Simulation summary

anatase-type ZrO2 (I41/amd), +3% uniaxial deformation along [001], cell otherwise fixed by WC => strain energy per atom 8.599 meV per atom, uniaxial stress (+ tensile, − compressive) 6.385 GPa
anti-Ruddlesden–Popper Ba4As2O by GLLB-SC => calculated Eg (direct) 1.905 eV